Calculated properties

formula	space group	case	theory	remark	substitutional energy [eV]
PdNi4AlP	P4/mmm	substitutional Ga on the Al site, 1/4 substitution	r2SCAN meta-GGA	-	0.66
Ta2Mo3S5Se5	P1	substitutional Sb on the Mo site (next to 4 S and 2 Se), 1/6 substitution	vdW-DF2	doubtful: it includes the strain energy of another functional's geometry	4.18
SnHgS2	P-3m1	substitutional Ge on the Sn site, 1/9 substitution	MACE-MPA-0+D3(BJ) (machine-learned potential)	-	0.45
ScNbPd6	P4/mmm	substitutional Au on the Pd site (next to 4 Nb and 8 Pd), 1/24 substitution	DFT (PBEsol)	-	0.82
RhPtGe	F-43m	substitutional Pd on the Rh site, 1/8 substitution	DFT (PBEsol)	-	-0.12
Sc3Ru2In3	P-62m	substitutional Cd on the In site, 1/9 substitution	DFT (PBEsol)	-	0.31
Sn2Ge5Se2Te5	Cm	S substituting for Se (next to 6 Ge), 1 in 6	r2SCAN meta-GGA	-	0.03
PdCu5Zn6	C2/m	substitutional In on the Zn site (next to 6 Cu, 2 Pd and 4 Zn), 1/18 substitution	DFT-LDA	doubtful: it includes the strain energy of another functional's geometry	0.33
ScAlN2	Pm	substitutional Si on the Al site (site 3 of 4), 1/8 substitution	r2SCAN meta-GGA	-	1.78
alpha-SnO	P4/nmm	substitutional Ag on the Sn site, 1/16 substitution	DFT-LDA	doubtful: it includes the strain energy of another functional's geometry	2.28
RuPt	C2/m	substitutional Ni on the Pt site, 1/18 substitution	SevenNet-0 (machine-learned potential)	-	-0.05
MoN	P31c	substitutional Mg on the Mo site (site 1 of 2), 1/24 substitution	r2SCAN meta-GGA	doubtful: a reported test of magnetic order or of stability may not show what is said of it	-0.80
Hf2VC3	I4/mmm	substitutional B on the C site (next to 2 Hf and 4 V), 1/15 substitution	r2SCAN+SOC	doubtful: it includes the strain energy of another functional's geometry	0.18
CsGaSe2	C2/c	substitutional Bi on the Se site, 1/16 substitution	SevenNet-l3i5 (machine-learned potential)	-	2.05
Zn2InAl3O8	P1	substitutional Ga on the Al site (site 3 of 3), 1/6 substitution	DFT-LDA	doubtful: it includes the strain energy of another functional's geometry	3.11
K2Ti2O5	C2/m	substitutional S on the O site (next to 1 Ti), 1/20 substitution	r2SCAN+D3(BJ)	doubtful: it includes the strain energy of another functional's geometry	2.43
Cd3ZnSeTe3	Pmm2	substitutional Sb on the Cd site (next to 1 Se and 3 Te), 1/12 substitution	vdW-DF2	doubtful: it includes the strain energy of another functional's geometry	1.96
Ru3Sn7	Im-3m	Pd substituting for Ru, 1 in 12	r2SCAN+rVV10	-	-0.79
InGa3Al2As6	P1	substitutional Ge on the As site (site 6 of 6), 1/12 substitution	HSE06 hybrid DFT	doubtful: it includes the strain energy of another functional's geometry	2.10
G-phase MnAl12	-	substitutional Ag on the Mn site, 1/4 substitution	DFT (PBEsol)	doubtful	1.97
Na5MoNO4	Cmcm	substitutional S on the N site, 1/4 substitution	DFT (PBEsol)	-	-0.02
In2SnS	I-42d	substitutional Ge on the Sn site, 1/8 substitution	HSE06 hybrid DFT	doubtful: it includes the strain energy of another functional's geometry	-0.06
ScBiRu2O6	R3	Hf substituting for Sc, 1 in 4	BLYP	doubtful: it includes the strain energy of another functional's geometry	0.06
Ca2IrSn8	P4/mmm	substitutional Sr on the Ca site, 1/8 substitution	DFT (PBEsol)	-	-0.08
CdP2	Pna2_1	substitutional Ir on the Cd site, 1/16 substitution	HSE06 hybrid DFT	doubtful: it includes the strain energy of another functional's geometry	1.39
fergusonite YNbO4	C2/c	substitutional La on the Y site, 1/8 substitution	r2SCAN+D3(BJ)	doubtful: it includes the strain energy of another functional's geometry	0.55
In2PAs	R3m	substitutional C on the P site (site 1 of 4), 1/12 substitution	PET-OMAD-S (machine-learned potential)	-	3.10
V3W5	Im-3m	substitutional Ti on the W site (next to 6 V and 2 W), 1/20 substitution	MS0	doubtful: it includes the strain energy of another functional's geometry	0.41
RuPtNi3Al5	P4mm	substitutional Fe on the Al site (site 2 of 5), 1/20 substitution	r2SCAN meta-GGA	-	1.35
V3Co	Pm-3n	substitutional Zn on the Co site, 1/8 substitution	HSE06 hybrid DFT	-	0.83
ZrP2S6	P4_2/m	substitutional Pb on the P site, 1/8 substitution	HSE06 hybrid DFT	doubtful: it includes the strain energy of another functional's geometry	2.88
wolframite-type ScNbO4	P2/c	substitutional Hf on the Nb site, 1/4 substitution	DFT (PBEsol)	-	0.63